Calculated properties

Q: What does rSCAN give for TaMnC in #189 (remark: doubtful: it includes the strain energy of another functional's geometry)?
A: The E_form is -0.2 eV per atom.

Q: What does GGA-PBEsol give for RbHgTlCl6 in #149?
A: The E_form is -1.0 eV per atom.

Q: What does r²SCAN give for TaNbAs2 in Imm2?
A: The E_form is -0.7 eV per atom.

Q: What does GGA-PBEsol give for Cr2MoAu12 in #87?
A: The E_form is 0.1 eV per atom.

Task: estimate the SevenNet-l3i5 (machine-learned potential) result for HfZr2Pt4As4 in #6.
Answer: E_form -0.9 eV per atom

Q: What does GGA-PBEsol give for BaCuAlH6 in #216?
A: The E_form is -0.2 eV per atom.

Task: estimate the MACE-MPA-0 (machine-learned potential) result for Mg3Cd5S8 in #160.
Answer: E_form -0.9 eV per atom

Task: estimate the r²SCAN result for Ta5VRhNi in P1 (P1 order with 58% unlike pairs).
Answer: E_form -0.2 eV per atom

Q: What does r²SCAN give for MoNi9Bi2 in #123?
A: The E_form is 0.2 eV per atom.

Q: What does HSE give for BAl4N2P3 in #119 (remark: doubtful: it includes the strain energy of another functional's geometry)?
A: The E_form is -0.7 eV per atom.

Task: estimate the MACE-MPA-0 (machine-learned potential) result for KO4Cl in #137.
Answer: E_form -0.8 eV per atom
Experimentally, KO4Cl (Pnma) has a formation enthalpy of -432.75 kJ/mol (298 K).

Q: What does BEEF-vdW give for Mg2Al2ZnS6 in C2/m?
A: The E_form is -1.1 eV per atom.